Calculated properties

Calculations on interstitial Ni in α-Al2O3 in R-3c (net spin 1 μB at charge -1 and 0 μB at charge -2) with DD-r2SCAN (remark: one charge is never the lowest (negative U); such values missed their lab check) yield a ΔE_rel at q = -1, initial geometry q = -2 of 1.79 eV and a ΔE_rel at q = -2, initial geometry q = -1 of 2.41 eV.

Calculations on Re on Ga's site in zinc-blende GaP in F-43m (net spin 1 μB at charge +1 and 0 μB at charge 0) with DD-r2SCAN (remark: such values missed their lab check) yield a ΔE_rel at q = +1, initial geometry q = 0 of 0.09 eV, a Huang–Rhys factor S for relaxation in charge state +1 from the geometry of charge state 0 of 3.3, an effective vibrational energy ħΩ of the charge +1 state along the +1/0 configuration coordinate of 24 meV, a ΔE_rel at q = 0, initial geometry q = +1 of 0.09 eV, a Huang–Rhys factor S for relaxation in charge state 0 from the geometry of charge state +1 of 3.3 and an effective vibrational energy ħΩ of the charge 0 state along the +1/0 configuration coordinate of 25 meV.

Calculations on a boron-vacancy complex in diamond-cubic germanium (total spin moment of 1 μB in the -2 charge state and 0 μB in the -3 charge state) with DD-r2SCAN (remark: the pair isn't bound at some charges; less sure for a partly filled level; depends on the cell's size; such values missed their lab check) yield a ΔE_rel at q = -2, initial geometry q = -3 of 0.05 eV, a Huang–Rhys factor S for relaxation in charge state -2 from the geometry of charge state -3 of 3.8, an effective vibrational energy ħΩ of the charge -2 state along the -2/-3 configuration coordinate of 13 meV, a ΔE_rel at q = -3, initial geometry q = -2 of 0.06 eV, a Huang–Rhys factor S for relaxation in charge state -3 from the geometry of charge state -2 of 4.1 and an effective vibrational energy ħΩ of the charge -3 state along the -2/-3 configuration coordinate of 14 meV.

Calculations on aluminum at the tin position in rutile tin(IV) oxide (total spin moment of 2 μB in the +1 charge state and 1 μB in the 0 charge state) with DD-r2SCAN (remark: from an extrapolated curve; such values missed their lab check) yield a ΔE_rel at q = +1, initial geometry q = 0 of 1.29 eV and a Huang–Rhys factor S for relaxation in charge state +1 from the geometry of charge state 0 of 39.

Calculations on the silicon self-interstitial in diamond cubic elemental silicon (spin magnetic moments of 1 and 0 μB in charge states +1 and 0, respectively, metastable in charge state 0) with DD-r2SCAN (remark: one charge is never the lowest (negative U); such values missed their lab check) yield a ΔE_rel at q = +1, initial geometry q = 0 of 0.42 eV and a ΔE_rel at q = 0, initial geometry q = +1 of 0.21 eV.

Calculations on silver at the zinc position in zinc blende ZnSe (total spin moment of 1 μB in the 0 charge state and 0 μB in the -1 charge state) with HISS (remark: such values missed their lab check) yield a ΔE_rel at q = 0, initial geometry q = -1 of 0.18 eV, a Huang–Rhys factor S for relaxation in charge state 0 from the geometry of charge state -1 of 11, an effective vibrational energy ħΩ of the charge 0 state along the 0/-1 configuration coordinate of 14 meV, a ΔE_rel at q = -1, initial geometry q = 0 of 0.22 eV, a Huang–Rhys factor S for relaxation in charge state -1 from the geometry of charge state 0 of 12 and an effective vibrational energy ħΩ of the charge -1 state along the 0/-1 configuration coordinate of 16 meV.

Calculations on magnesium at the titanium position in tetragonal strontium titanium trioxide in I4/mcm (spin magnetic moments of 0 and 1 μB in charge states 0 and -1, respectively, metastable in charge state -1) with hybrid DFT (HSE06) (remark: one charge is never the lowest (negative U); depends on the cell's size; may include a distortion of the host itself; from an extrapolated curve; such values missed their lab check) yield a ΔE_rel at q = 0, initial geometry q = -1 of 4.03 eV and a ΔE_rel at q = -1, initial geometry q = 0 of 4.23 eV.

With DD-r2SCAN, we obtain for cobalt at the gallium position in β-gallium sesquioxide (at the Ga site with 6 O neighbors (average distance 2.00 Å), spin moment 2 μB in the 0 charge state and 3 μB in the -1 charge state, with the 0 charge state in a metastable structure) (remark: a lower electronic state was found; such values missed their lab check) a ΔE_rel at q = 0, initial geometry q = -1 of 1.15 eV, a Huang–Rhys factor S for relaxation in charge state 0 from the geometry of charge state -1 of 21, an effective vibrational energy ħΩ of the charge 0 state along the 0/-1 configuration coordinate of 49 meV, a ΔE_rel at q = -1, initial geometry q = 0 of 1.25 eV, a Huang–Rhys factor S for relaxation in charge state -1 from the geometry of charge state 0 of 25 and an effective vibrational energy ħΩ of the charge -1 state along the 0/-1 configuration coordinate of 46 meV.